At the HSE06-D3(BJ)//r²SCAN+rVV10 level, the reaction O-H* + HfCp(NMe2)3 → O-Hf(C5H5)(NMe2)2* + HNMe2 (HfCp(NMe2)3 = (cyclopentadienyl)tris(dimethylamido)hafnium) at a full inhibitor layer of butanoic acid (bound by nPrCOOH + OH* → C4H7O2* + H2O; 3.4 per nm²) on non-crystalline SiO$_2$ with 4.1 surface OH groups per square nanometer (1.45 nm² of surface per supercell) (remark: not checked against measurements; from a constrained structure, not a true saddle; one patch of a glass that a learned potential made; the slab has a lower form) shows a transition-state energy referenced to the reactants at infinite separation of 0.42 eV, an activation barrier relative to the adsorbed state of 1.32 eV and a ΔE$_{TS}$, inhibited minus uninhibited surface, each at its best site of 2.09 eV.
At the PBEsol level, the jump of one host Cu atom into a neighboring Cu vacancy in CuAl (space group C2/m) (2.54 Å jump with fractional vector 0.11, 0, -0.23, from the 2a Cu site to the 4i Cu site whose nearest neighbor is Al at 2.49 Å, cell with β = 125°) (remark: not checked against measurements) shows an energy barrier E$_b$ of 1.12 eV and a saddle-point energy relative to the final state of the forward jump of 0.85 eV.